Calculated properties

Q: What does rev-vdW-DF2 give for the band of the Zr-O stretch of O bonded to Hf and Zr (mixed with the skeletal bend at Hf bonded to five O; skeletal bend at Zr bonded to three Cl and two O; one mode per cell) at the reacting site after the step Hf-O-H* + ZrCl4 → Hf-O-ZrCl3* + HCl (earlier: HfCl4 binds at O-H and loses Cl as HCl, then H2O replaces the grafted group's Cl with OH, releasing HCl (three times)) on SiO₂(101) (α-cristobalite, 4.9 single silanols/nm²) (1.6 nm² cell) (remark: the product may have lower forms)?
A: The d_avg of the bonds involved in the stretching mode is 1.957 Å.